Computed values

Q: What does HISS give for a •Ge≡Si3 dangling-bond center close to the SiO2/relaxed Si0.75Ge0.25(001) interface (0.5 Å into the Si0.75Ge0.25 from interface 2, total charge 0, reaction: Ge• + H2 → Ge-H + H) (remark: one path at one site in one model; the end is hardly a minimum; the same calculation in HSE06 missed its lab check)?
A: The E_FS relative to neutral DB + H2(g) is 1.33 eV.

Q: What does r2SCAN on r2SCAN+rVV10 geometries give for one NO molecule in hydrogenated amorphous silicon nitride (SiN:H) with 20% H (modelled as Si44N62H26) (at one cell's bottleneck, in a ring of 9 Si and 9 N atoms, centred 1.69 Å from the nearest atom of the undisturbed glass, closest contact O to H 1.93 Å) (remark: not checked against measurements; the glass is a bond-switching model; the search can miss sites where the gas takes an electron or reacts; for the intact gas, which may also react with the glass; a lower site may be missing)?
A: The migration energy E_m (deepest site to the peak of the lowest-barrier path across the glass) is 1.00 eV.

Q: What does HSE06 give for hydrogen interstitial (H_i) in low-density amorphous InGaZnO4, density 5.24 g/cc (mean of the values at the individual sites) (remark: a learned potential made the glass; not checked against measurements; leaves out levels buried in the valence band, so may be too shallow; some of its traps are shallow in r2SCAN, and may ionise in a larger cell)?
A: The filled Kohn-Sham defect level relative to the conduction band minimum (charge -1, as a hydroxyl beside two trapped electrons) is -1.17 eV.

Q: What does PBEsol + a Boltzmann size-effect model give for half-Heusler SnCuMg (Fuchs–Sondheimer p = 0, no grain-boundary scattering, averaged over orientations) (remark: not checked against measurements; its bulk resistivity comes from a calculation that missed its lab check)?
A: The resistivity at 295 K for a film thickness of 5 nm is 14.9 micro-ohm cm, the resistivity at 295 K for a film thickness of 10 nm is 10.4 micro-ohm cm, the resistivity at 295 K for a film thickness of 20 nm is 7.96 micro-ohm cm and the resistivity at 295 K for a film thickness of 50 nm is 6.39 micro-ohm cm.

Q: What does B2GP-PLYP-D3(BJ)//ωB97X-D3(BJ) give for the gas-phase dissociative ionization e⁻ + WO(OMe)2 → W(OMe)2 + O⁺ + 2 e⁻ (remark: not checked against measurements; a ground state's spin is unsure)?
A: The thermochemical reaction threshold ΔE(0 K) is 21.21 eV.

Task: estimate the LAK on r2SCAN geometries result for an O atom (bonded to 1 In and 3 Zn; 3.86 Å from the defect) at interstitial H (charge +1; as a hydroxyl; nearest metals Ga at 2.4 Å, Zn at 2.5 Å, Zn at 2.6 Å, Zn at 2.8 Å and Ga at 2.9 Å) in a-In–Ga–Zn–O with cation ratio In:Ga:Zn = 1:1:2 (remark: such values missed their lab check; a learned potential made the glass).
Answer: ¹⁷O quadrupolar coupling constant C_Q -0.66 MHz

Task: estimate the PBEsol ΔSCF on r2SCAN geometries result for Si on B's site next to a vacancy of N in BN (F-43m) (charge -2, atom: N with 3 B at 1.52 to 1.53 Å and 1 Si at 2.04 Å, 2.0 Å from the defect) (remark: such values missed their lab check).
Answer: ΔBE(N 1s) vs. defect-free bulk -2.36 eV

Q: What does r2SCAN+rVV10 give for single Hf atom on bicrystalline freestanding monolayer h-BN, 21.8° tilt boundary, 5-7 ring structure with B-B bonds (adatom site after deposition from below)?
A: The net Bader charge of Hf is 0.69 e, the Hirshfeld magnetic moment of Hf is 0.90 Bohr magnetons, the total spin magnetic moment is 2 Bohr magnetons, the distance of closest approach between Hf and N atoms is 2.49 Å and the distance of closest approach between Hf and B atoms is 2.55 Å.

Q: What does PBEsol give for Cd on Co's site in B20 CoSi (P213) (remark: not checked against measurements)?
A: The hydrostatic strain-induced shift in formation energy at ΔV/V = -1.5% is 266 meV, the hydrostatic strain-induced shift in formation energy at ΔV/V = +1.5% is -258 meV, the strain-induced change in formation energy, (001) biaxial strain of -2% is 445 meV, the strain-induced change in formation energy, (001) biaxial strain of +2% is -404 meV, the strain-induced shift in formation energy, uniaxial stress along [100], ε = -1% is 78 meV and the strain-induced shift in formation energy, uniaxial stress along [100], ε = +1% is -75 meV.

Task: estimate the r2SCAN ΔSCF on r2SCAN+rVV10 geometries result for a Hf atom (bonded to 4 Br, and to 2 O of the surface) of intact adsorbed HfBr4 on am-HfO2 with a surface OH concentration of 6.7 per nm² (θ = 0.84 nm⁻²) (remark: not checked against measurements; one small patch, and a learned potential made the glass; less sure for a transition metal in a compound).
Answer: Hf 4f7/2 binding energy shift relative to Hf bonded to 4 Br in gas-phase HfBr4 -2.26 eV, initial-state contribution to the Hf 4f7/2 core-level shift relative to Hf bonded to 4 Br in gas-phase HfBr4 -1.35 eV and screening term in ΔE_B(Hf 4f7/2) relative to Hf bound to 4 Br in HfBr4(g) -0.91 eV

Q: What does RPBE-D3//r2SCAN+rVV10 give for H2O adsorbed on fluorinated anatase TiO2(001), with 4.7 terminal F per nm² (0.78 intact molecules per nm²) (remark: not checked against measurements; the real surface's reconstruction is left out)?
A: The ΔE_ads (negative means binding) is -0.66 eV.

Task: estimate the r2SCAN+rVV10 result for wurtzite AlN alloyed with Zn and Zr at 8.33% and 8.33% of the cation sites, respectively (zero pressure, one Al40Zn4Zr4N48 SQS).
Answer: average AIM (Bader) charge of Al 2.50 e, average AIM (Bader) charge of Zn 1.09 e, average AIM (Bader) charge of Zr 2.29 e and average AIM (Bader) charge of N -2.36 e